Relaxed structures from a DFT study of the reaction SiH4* → SiH3* + H* on Si-terminated IrSi(011) (axes b < a < c) precovered with 2.5 CH2CHCH2 per nm²

They can include metastable forms and reference structures, such as a clean host or a free molecule. Learned potentials proposed many of the starting structures, and made any amorphous part.

A slab (C12H20Ir48Si48), relaxed in rev-vdW-DF2 with the first 48 atoms held:
128
Lattice="13.176 0 0 -5.5698 11.9409 0 0 0 25" pbc="T T F"
Si 6.923 2.416 6
Si -0.296 2.818 6
Si 2.237 5.401 6
Si 8.194 5.803 6
Si -2.449 8.386 6
Si 3.507 8.788 6
Si 6.04 11.371 6
Si -1.179 11.774 6
Ir 0.398 0.6 6.788
Ir 4.62 2.107 6.788
Ir 8.888 3.585 6.788
Ir -0.066 5.092 6.788
Ir 4.201 6.571 6.788
Ir 8.423 8.078 6.788
Ir -0.485 9.556 6.788
Ir 3.737 11.063 6.788
Ir 6.696 0.194 7.05
Ir 10.963 1.672 7.05
Ir 2.009 3.179 7.05
Ir 6.277 4.657 7.05
Ir -2.677 6.164 7.05
Ir 1.59 7.643 7.05
Ir 5.812 9.15 7.05
Ir -3.096 10.628 7.05
Si 2.703 0.961 7.837
Si 8.66 1.364 7.837
Si 11.193 3.947 7.837
Si 3.973 4.349 7.837
Si 6.506 6.932 7.837
Si -0.713 7.334 7.837
Si 1.82 9.917 7.837
Si 7.777 10.319 7.837
Si 12.434 0.724 8.916
Si 5.215 1.126 8.916
Si 7.747 3.709 8.916
Si 0.528 4.111 8.916
Si 3.061 6.694 8.916
Si 9.018 7.096 8.916
Si -1.625 9.68 8.916
Si 4.331 10.082 8.916
Ir 10.131 0.415 9.704
Ir 1.222 1.894 9.704
Ir 5.444 3.401 9.704
Ir 9.712 4.879 9.704
Ir 0.758 6.386 9.704
Ir 5.025 7.864 9.704
Ir -3.929 9.371 9.704
Ir 0.339 10.849 9.704
Ir 7.505 1.495 9.884
Ir -1.376 2.96 9.925
Ir 2.823 4.482 9.925
Ir 7.113 5.941 9.884
Ir -1.868 7.465 9.884
Ir 2.427 8.931 9.925
Ir 6.626 10.453 9.925
Ir -2.26 11.911 9.884
Si 3.49 2.269 10.701
Si 9.512 2.63 10.702
Si -1.198 5.267 10.673
Si 4.838 5.619 10.673
Si 7.293 8.239 10.701
Si 0.139 8.6 10.701
Si 2.605 11.238 10.673
Si -4.534 11.589 10.673
Si 0.106 2.025 11.89
Si 6.036 2.404 11.897
Si 8.558 4.994 11.897
Si 1.348 5.43 11.89
Si 3.909 7.995 11.89
Si -3.337 8.374 11.897
Si -0.815 10.964 11.897
Si 5.152 11.4 11.89
Ir 6.776 0.18 12.487
Ir 6.23 4.724 12.488
Ir -2.597 6.151 12.487
Ir -3.142 10.695 12.487
Ir 10.958 1.747 12.578
Ir 2.079 3.206 12.578
Ir -0.58 4.228 12.644
Ir 3.635 5.74 12.644
Ir 1.585 7.718 12.578
Ir 5.883 9.177 12.578
Ir 3.223 10.198 12.644
Ir 7.438 11.71 12.644
Ir 4.109 1.226 12.671
Ir 8.306 2.749 12.672
Ir 7.912 7.196 12.671
Ir -1.068 8.72 12.671
Si 4.379 3.511 13.55
Si 8.182 9.481 13.549
Si 0.889 9.93 13.55
Si 8.968 0.533 13.551
Si 1.82 0.89 13.551
Si 10.261 3.96 13.55
Si -0.405 6.504 13.551
Si 5.623 6.861 13.551
C 10.874 1.768 14.82
C 2.134 3.139 14.82
C 1.5 7.739 14.82
C 5.939 9.11 14.82
H 11.872 1.406 15.096
H 1.384 3.889 15.096
H 2.498 7.38 15.097
H 5.193 9.865 15.097
C 9.774 0.79 15.25
C 1.714 1.728 15.25
C 0.402 6.759 15.25
C 5.511 7.701 15.249
C 10.648 3.223 15.263
C 3.548 3.55 15.263
C 1.271 9.194 15.264
C 7.354 9.514 15.264
H 0.678 1.71 15.626
H 0.826 5.812 15.621
H 4.472 7.688 15.617
H 4.626 11.785 15.626
H -1.604 3.678 15.659
H 3.57 4.579 15.66
H 2.192 9.65 15.665
H 7.38 10.54 15.668
H 9.098 1.197 16.019
H 2.369 1.288 16.018
H 3.982 2.871 16.014
H 9.85 3.329 16.014
H -0.273 7.162 16.021
H 6.158 7.261 16.024
H 7.787 8.828 16.009
H 0.468 9.298 16.011
